DFT results

* chromium-doped tetragonal Hf0.5Zr0.5O2 (space group P42/nmc) with Cr on 18.8% of its cation sites and compensating vacancies on 4.69% of its O sites, fully relaxed, single Hf13Zr13Cr6O61 SQS: r2SCAN+rVV10 (remark: the tetragonal cell is distorted, and is tetragonal only on average) average Born effective charge of Cr 3.30 e, average Born effective charge of Hf 5.18 e, average Born effective charge of Zr 5.35 e, average Born effective charge of O -2.57 e
* monoclinic (P21/c) HfO2 with Cr on 18.8% of the cation sites and compensating vacancies on 4.69% of the O sites, stress-free, one quasi-random Hf26Cr6O61 cell: r2SCAN+rVV10 average Born effective charge of Cr 3.22 e, average Born effective charge of Hf 5.15 e, average Born effective charge of O -2.51 e
* tetragonal (P42/nmc) Hf0.5Zr0.5O2 with Cr on 6.25% of the cation sites and compensating vacancies on 1.56% of the O sites, stress-free, one quasi-random Hf15Zr15Cr2O63 cell: r2SCAN+rVV10 (remark: the tetragonal cell is distorted, and is tetragonal only on average) average Born effective charge of Cr 3.35 e, average Born effective charge of Hf 5.21 e, average Born effective charge of Zr 5.36 e, average Born effective charge of O -2.63 e